[GFN1-xTB (tight binding)] rhombohedral SiGe in R3m, (0001) plane strained biaxially by +1%, remaining dimensions unchanged: theoretical band-gap energy = 0.17 eV [observed: Si0.5Ge0.5 (alloy, amorphous): optical gap 1.43 eV (film, hydrogenated a-Si,Ge:H, about 50 at.% Ge, magnetron sputtered, Tauc plot)]
[GFN1-xTB (tight binding)] Mo₂SSe₃, 2D form: theoretical band-gap energy = 1.28 eV
[DFT-PBE] monoclinic Sn₂Si₃Ge₅ in Cm, (100) plane strained biaxially by -1.2%: theoretical band-gap energy = 0.00 eV
[LAK] tetragonal HfTiSi₂O₈ in I4̄m2: theoretical band-gap energy = 3.00 eV